* AlH(CH$_3$)$_2$* → Al(CH$_3$)$_2$* + H* step on Al-terminated Al$_3$Ti(110) at a N(CH$_3$)$_2$ precoverage of 3.6 nm⁻², surface cell area 1.4 nm²: harmonic transition-state theory on RPBE//rev-vdW-DF2 (remark: the layer rearranges into a higher form than its reference, and a lower one may exist; an adsorbed state may be short-lived; only an estimate, as no saddle converged) log10 of the backward rate constant in site⁻¹ s⁻¹ at 300 °C and unit coverages 11.9
* Al(CH$_3$)$_2$Cl* → Al(CH$_3$)$_2$* + Cl* on Al/Co-terminated CoAl(110) with 6.6 preadsorbed CH$_3$ per nm², surface cell area 0.91 nm²: harmonic transition-state theory on RPBE//rev-vdW-DF2 (remark: the layer rearranges into a higher form than its reference, and a lower one may exist; an adsorbed state may be short-lived; the barrier may be too high, as the path starts above the reactants' lowest state; the saddle has no imaginary mode on a rigid slab) log10 of the backward rate constant in site⁻¹ s⁻¹ at 300 °C and unit coverages 5.0
* reaction Ru(chd)(CO)3* → Ru(cyclo[CH2CHCHCHCHCH])(CO)3* + H* on Ru(10-11), chd: 1,3-cyclohexadiene: harmonic transition-state theory on r2SCAN+rVV10//rev-vdW-DF2 (remark: the same calculation in rev-vdW-DF2 missed its lab check on barriers; an adsorbate's ring lies on the surface, and has nearly left its metal) log10 of the backward rate constant in site⁻¹ s⁻¹ at 300 °C and unit coverages 2.3
* reaction Rh(C2H4)(Cp)* → Rh(Cp)* + C2H4* on Rh(100): harmonic transition-state theory on optB88-vdW//rev-vdW-DF2 (remark: the same calculation in rev-vdW-DF2 missed its lab check on barriers; the barrier may be far too high, as the path may not begin at the reactant's lowest pose) log10 of the backward rate constant in site⁻¹ s⁻¹ at 300 °C and unit coverages 8.2
* reaction Ir(C2H4)2(Cp)* + O* → Ir(C2H4)2* + cyclo[CH(O)CHCHCHCH]* on Ir(100): harmonic transition-state theory on RPBE//rev-vdW-DF2 (remark: a bond is so stretched that an adsorbate may be little more than its pieces; the path may rise further; only an estimate, as no saddle converged) log10 of the backward rate constant in site⁻¹ s⁻¹ at 300 °C and unit coverages -11.9
* SiH$_3$Cl* ⟶ SiH$_2$Cl* + H* on a 5.1 nm⁻² F-precovered, Si-terminated IrSi(011) surface (b < a < c), surface cell area 1.57 nm²: harmonic transition-state theory on r2SCAN+rVV10//rev-vdW-DF2 (remark: the same calculation in rev-vdW-DF2 missed its lab check on clean surfaces' barriers) log10 of the backward rate constant in site⁻¹ s⁻¹ at 300 °C and unit coverages -0.2
* reaction Pt(MeCp)* + O* → Pt(cyclo[C(CH2)CHCHCHCH])* + OH* on Pt(111): harmonic transition-state theory on optB88-vdW//rev-vdW-DF2 (remark: the same calculation in rev-vdW-DF2 missed its lab check on barriers; an adsorbate's ring lies on the surface, and has nearly left its metal; the barrier may be too low, as DFT didn't follow the whole path) log10 of the backward rate constant in site⁻¹ s⁻¹ at 300 °C and unit coverages 5.6
* reaction AlH(CH$_3$)$_2$* → AlH(CH$_3$)* + CH$_3$* on the Al/Ir termination of IrAl(110) precovered by CH$_2$CHCH$_2$ at 2.9 per nm², surface cell area 1.02 nm²: harmonic transition-state theory on r2SCAN+rVV10//rev-vdW-DF2 (remark: the same calculation in rev-vdW-DF2 missed its lab check on clean surfaces' barriers; a bond is so stretched that an adsorbate may be little more than its pieces; the barrier may be far too high, as the path may not begin at the reactant's lowest pose) log10 of the backward rate constant in site⁻¹ s⁻¹ at 300 °C and unit coverages -2.0
* the reaction Si3H8* → SiH3SiH2* + SiH3* on Si-terminated Mo3Si(110) precovered with 14.8 F per nm², 1.35 nm² cell: harmonic transition-state theory on optB88-vdW//rev-vdW-DF2 (remark: the same calculation in rev-vdW-DF2 missed its lab check on clean surfaces' barriers; the surface itself rearranges; the layer rearranges into a higher form than its reference, and a lower one may exist; the layer rearranges into a lower form than its reference; the layer has a lower arrangement that the search missed; counts from the reactant's rearranged layer; the top may be too high, as its layer is in a higher form than the reactant's; may include a further rebuilding of the surface; the barrier may be too low, as DFT didn't follow the whole path; an earlier saddle may be higher) log10 of the backward rate constant in site⁻¹ s⁻¹ at 300 °C and unit coverages -14.3
* Cl loss from cyclo[CH(SiCl$_2$)CHCHCHCH]* to the surface, giving cyclo[CH(SiCl)CHCHCHCH]* + Cl*, on Si/Ti-terminated Ti$_5$Si$_3$(0001): harmonic transition-state theory on r2SCAN+rVV10//rev-vdW-DF2 (remark: the same calculation in rev-vdW-DF2 missed its lab check on barriers; run without spin, with rev-vdW-DF2's change with spin added; the program warned about an electronic state; the path may rise further; only an estimate, as no saddle converged) log10 of the backward rate constant in site⁻¹ s⁻¹ at 300 °C and unit coverages 3.0
* Mo(C$_6$H$_6$)(a) → Mo(a) + C$_6$H$_6$(a) step on the Mo(321) slab with a pre-existing O adlayer of 16.2 atoms per nm², surface cell area 1.11 nm²: harmonic transition-state theory on optB88-vdW//rev-vdW-DF2 (remark: the same calculation in rev-vdW-DF2 missed its lab check on clean surfaces' barriers; the surface itself rearranges; the layer rearranges into a higher form than its reference, and a lower one may exist; a lower path may have been missed; only an estimate, as no saddle converged) log10 of the backward rate constant in site⁻¹ s⁻¹ at 300 °C and unit coverages 13.1
* the reaction Si2H6* → SiH3SiH2* + H* on Si-terminated tetragonal MoSi2(112) precovered with 6.5 Br per nm², 1.24 nm² cell: harmonic transition-state theory on RPBE//rev-vdW-DF2 (remark: the surface itself rearranges; the layer rearranges into a higher form than its reference, and a lower one may exist; the layer has a lower arrangement that the search missed) log10 of the backward rate constant in site⁻¹ s⁻¹ at 300 °C and unit coverages 2.0